Task: estimate the r2SCAN (VASP, relaxed, k points: 3) result for B_Si at the a-Ti0.50Si0.50/Si contact (plane 2, site 5, 4 Si neighbours, wide sample 6).
Answer: segregation energy from the bulk -0.66 eV, shift of the electron barrier 0.147 eV and volume added by the dopant -13.8 Å³

Q: What does HSE06 with spin–orbit coupling give for As_Si at the a-Ti0.50Si0.50/Si contact (plane 4, site 6, 4 Si neighbours, wide sample 6)?
A: The segregation energy from the bulk is -0.56 eV and the shift of the electron barrier is -0.416 eV.

Task: estimate the r2SCAN (our DFT code, on VASP's structure) result for As substituting for Si in atomic layer 2 (site 3, coordinated by 1 Ti, 2 Ge and 2 Si) in sample 2 of an amorphous Ti0.62(Si,Ge)0.38 contact on Si0.5Ge0.5.
Answer: segregation energy from the bulk -0.84 eV and shift of the electron barrier -0.039 eV